Computed values

## cubic Li8TeO3 [Pm-3m]
PET-MAD-S 1.6 (machine-learned potential) results
remark: doubtful: the cell and its end members may not have kept one structure
energy of mixing from Li2O and Li2Te in the Fm-3m structure: 338.6 meV/atom

## cubic Li8Te3O [Pm-3m]
PBEsol results
remark: doubtful: the cell and its end members may not have kept one structure
energy of mixing from Li2O and Li2Te in the Fm-3m structure: 167.2 meV/atom